We ran r2SCAN on a (110)-oriented surface of ordered Mg0.5Hg0.25Cd0.25S (I-42m, No. 121) (top layer HgCdS2, then Mg2S2, from the bulk band edges) and found that its ionization potential is 6.67 eV.